Computed values

compound  symmetry  case  functional  remark  result
HfSiO4  I41/amd  B on O's site  DD-RSH-CAM  a further charge may be stable  highest stable charge state 5 e; lowest thermodynamically stable charge state -3 e
zinc-blende SiC  -  gold substituting for silicon  r2SCAN with HSE06 band edges  a further charge may be stable  highest stable charge state 1 e; lowest thermodynamically stable charge state -1 e
monoclinic As$_2$Se$_3$  P2$_1$/c, No. 14  silicon substituting for selenium, 4e site, 2-fold As coordination, ⟨d⟩ = 2.43 Å  r2SCAN+rVV10 with HSE06 band edges  -  highest stable charge state 2 e; lowest thermodynamically stable charge state -2 e
h-BN  -  iron substituting for boron  r2SCAN+rVV10 with HSE06 band edges  a charge may not be stable; this method missed its lab check  highest stable charge state 2 e
t-Te  -  chlorine interstitial  HSE06  a lower state may be missing; this method missed its lab check  highest stable charge state 1 e; lowest thermodynamically stable charge state -1 e
WO3  P21/c  interstitial Mg  DD-RSH-CAM  a lower state may be missing; a further charge may be stable; this method missed its lab check  highest stable charge state 2 e; lowest thermodynamically stable charge state 0.00 e
Al$_5$Y$_3$O$_{12}$ garnet  -  phosphorus substituting for oxygen  r2SCAN with HSE06 band edges  a further charge may be stable; this method missed its lab check  highest stable charge state 5 e; lowest thermodynamically stable charge state -1 e
ZrHfO$_4$  P2$_1$, No. 4  titanium substituting for zirconium, alloy with ordered site occupancies  HSE06  the carriers may be the host's own; a charge may not be stable; this method missed its lab check  highest stable charge state 2 e
anatase TiO$_2$  I4$_1$/amd, No. 141  nickel substituting for titanium  r2SCAN with HSE06 band edges  a further charge may be stable; this method missed its lab check  highest stable charge state 3 e; lowest thermodynamically stable charge state -2 e
ZrO2  Pca21  Nb on Zr's site  HSE06  this method missed its lab check  highest stable charge state 1 e; lowest thermodynamically stable charge state -1 e
wurtzite CdS  P6$_3$mc, No. 186  boron substituting for sulfur  DD-RSH-CAM  a further charge may be stable  highest stable charge state 3 e; lowest thermodynamically stable charge state -1 e
bixbyite In$_2$O$_3$  -  tungsten substituting for indium, substitutional on Wyckoff letter d (multiplicity 24), surrounded by 6 oxygen atoms averaging 2.19 Å away  r2SCAN with HSE06 band edges  a lower state may be missing; a further charge may be stable  highest stable charge state 3 e; lowest thermodynamically stable charge state 1 e
N on S's site beside N on S's site in the same plane in free-standing monolayer 2H-MoS2  -  -  dielectric-dependent range-separated hybrid r2SCAN  -  most positive stable charge state 1 e; minimum stable charge state -2 e
V_Sn in free-standing monolayer SnO  -  -  HSE06  -  most positive stable charge state 1 e; minimum stable charge state -2 e